Task: estimate the DFT-r2SCAN result for IrCu$_{6}$ (C2/m) (remark: doubtful: it includes the strain energy of another functional's geometry).
Answer: formation energy from the elements 0.05 eV/atom

Q: What does DFT (LDA) give for Bi$_{2}$SSe$_{2}$ (R3m)?
A: The average volume per atom is 26.2 Å^3/atom.

Q: What does optB88-vdW give for RhCu (Pm$\bar{3}$m)?
A: The magnetic moment per atom is 0.47 Bohr magnetons per atom.

Q: What does rSCAN give for Ag$_{2}$AuIn (P4/mmm)?
A: The density of electronic states g(E) within roughly 0.2 eV on either side of the Fermi level is 0.271 states/eV per atom and the mean magnitude of the group velocity on the Fermi surface is 13.02 10⁵ m/s.

Task: estimate the DFT-r2SCAN result for PdAuBi$_{2}$ (P$\bar{3}$m1) (at a pressure of 2 GPa).
Answer: average volume per atom 23.7 Å^3/atom

Q: What does DFT-PBEsol give for YPd$_{5}$Al$_{4}$ (P4/mmm) (+1.5% axial strain along [100] at fixed cross-section) (remark: doubtful)?
A: The density of electronic states g(E) within roughly 0.2 eV on either side of the Fermi level is 0.400 states/eV per atom.

Q: What does PET-MAD-S 1.6+D3(BJ) (machine-learned potential) give for Rb$_{2}$Na$_{2}$Au$_{2}$SbP (Pm)?
A: The incompressibility is 27 GPa.

Q: What does DFT-r2SCAN give for LiTaSe$_{3}$ (R3c)?
A: The hole effective mass (harmonic mean over directions) is 0.557 m0.